formula, space group, theory, computed smallest direct gap [eV]
Cs3F2Br, P-3m1, HSE06, 5.415
InGa2AlP2As2, Cm, DD-PBE0, 1.452